optB88-vdW//r²SCAN+rVV10 predicts that the reaction O-H* + Co(iPr-amd)2 → O-Co(iPr-amd)* + HiPr-amd (Co(iPr-amd)2 = bis(N,N'-diisopropylacetamidinato)cobalt) on methylated amorphous SiO2 with 2.8 × 10¹⁴ Si-CH3/cm² and 1.4 × 10¹⁴ OH/cm² (SiOCH model) (1.45 nm² of surface per supercell) (remark: r2SCAN+rVV10 missed its lab check on barriers; one patch of a glass that a learned potential made; the slab may have a lower form) has a transition-state energy relative to the adsorbed state of 0.20 eV and an ETS relative to the separated reactants of -1.24 eV.

transition-state theory on rev-vdW-DF2//r²SCAN+rVV10 gives Mo(CO)6 adsorbed on a full inhibitor layer of 3-hexyne (bound by hexyne → C6H9* + ½ H2; 2.8 per nm²), less one molecule per cell, on bare TiN(100) (1.78 nm² cell, gas at 10 Pa) (remark: not checked against measurements; with estimated vibrations) a log10 of the equilibrium fractional coverage by the intact molecule at 250 °C, ignoring reactions of -10.3.

HSE06-D3(BJ)//r²SCAN+rVV10 gives the reaction Hf(NMe2)4 → HfC8H24N4(H)* (in which the surface's O-H bond parts, with what it took from the surface in brackets; Hf(NMe2)4 = tetrakis(dimethylamido)hafnium) at a full inhibitor layer of butyltrihydroxysilane (bound by Si(nBu)(OH)3 + OH* → SiC4H11O3* + H2O; 4.2 per nm²) on a-HfO2 with a surface OH coverage of 6.7 per nm² (1.19 nm² of surface per supercell) (remark: not checked against measurements; from a constrained structure, not a true saddle; one patch of a glass that a learned potential made; the reference layer relaxed to a lower form; the top may be a constrained point on the way into the layer) an ETS relative to the separated reactants of 0.35 eV.

r²SCAN+rVV10 predicts that tetrakis(dimethylamido)hafnium adsorbed on a full inhibitor layer of benzenethiol (bound by PhSH → C6H5S* + ½ H2; 2.0 per nm²), less one molecule per cell, on W(110) (clean surface) (1.48 nm² of surface per supercell) has a shortest distance from the molecule's Hf to the surface's W of 3.20 Å, a shortest distance from the molecule's N to the surface's W of 2.27 Å, a vertical distance of the precursor's Hf above the undisturbed layer's highest heavy atom of 0.7 Å and a total Bader charge of the adsorbed molecule of -0.19 e.

transition-state theory on optB88-vdW//r²SCAN+rVV10 predicts that the reaction AlCl3 → AlCl2* + Cl* at a full inhibitor layer of aniline (bound by aniline → C6H6N* + ½ H2; 5.4 per nm²) on Cu(111) (clean surface) (10 Pa gas pressure, 1.48 nm² cell) (remark: not checked against measurements; an inhibitor lifts off the surface, over an unknown barrier; from a constrained structure, not a true saddle; includes a rearrangement of the surface; the top may be a constrained point on the way into the layer; with estimated vibrations) has an Arrhenius activation energy of the reaction from the adsorbed state at 250 °C of 0.65 eV, a log10(k/s⁻¹) from the adsorbed state at 250 °C of 7.2, a log10(k_−1/s⁻¹) for the reverse step at 250 °C of 8.9 and a log10(r_fwd / s⁻¹) per site at 250 °C, reverse reaction neglected of 2.0.

transition-state theory on optB88-vdW//r²SCAN+rVV10 predicts that the reaction C4H11OSi* + H2 → SiMe3(OMe) + H* at a full inhibitor layer of methoxytrimethylsilane (bound by SiMe3(OMe) → SiC4H11O* + ½ H2; 2.5 per nm²) on bare Ru(0001) (1.57 nm² cell, gas at 10 Pa) (remark: r2SCAN+rVV10 missed its lab check on layers' densities and losses; a barrierless path may exist; a higher saddle may lie on the way; some of the layer's molecules broke further as it was packed; the loss may only thin the layer) has a log10 of net reaction events per site per second at 150 °C, disregarding competing reactions of 0.0, a log10 of net reaction events per site per second at 250 °C, disregarding competing reactions of 0.8, a log10 of net reaction events per site per second at 350 °C, disregarding competing reactions of 1.3 and a log10 of net reaction events per site per second at 450 °C, disregarding competing reactions of 1.6.